First-principles data

SrAu₂MgSn [I4̄m2] / PET-MAD-S 1.6 (machine-learned potential) / bulk modulus B_0 67 GPa
CuZnHgBSe₄ [I4̄] / MACE-MPA-0 (machine-learned potential) / bulk modulus B_0 63 GPa
ordered Sr₀.₅Ca₀.₅S [R3̄m] / r2SCAN / bulk modulus B_0 57 GPa
MgGa₂Te₄ [R3̄m] / HSE06+D3(BJ) / bulk modulus B_0 36 GPa
Sr₃Fe₂O₅ [Immm] / SevenNet-l3i5 (machine-learned potential) / bulk modulus B_0 88 GPa
Ti₃Rh [Cmcm] / PET-OMAD-S (machine-learned potential) / bulk modulus B_0 140 GPa
PdAg3N [Pm-3m] / PBEsol / bulk modulus B_0 137 GPa
ordered Zn₀.₂₅Hg₀.₇₅Se [I4̄2m] / Stillinger-Weber (force field) / bulk modulus B_0 55 GPa
ordered CdS₀.₆Te₀.₄ [R3m] / PBEsol / bulk modulus B_0 50 GPa
MgLaGa₂ [P4/mmm] / optPBE-vdW / bulk modulus B_0 49 GPa
Al₅Sb₃O₃ [Pmm2] / PBEsol / bulk modulus B_0 60 GPa
TiSiO₄ [Cmmm] / N12 / bulk modulus B_0 266 GPa
TaNb₃W₂C₃ [P3m1] / PBEsol / bulk modulus B_0 271 GPa
Ca2MgO3 [P-3m1] / PBEsol / bulk modulus B_0 125 GPa
ordered AlAs₀.₅Sb₀.₅ [C222] / PBEsol / bulk modulus B_0 62 GPa
Ga₂SbTe₄ [I4/m] / PBEsol / bulk modulus B_0 22 GPa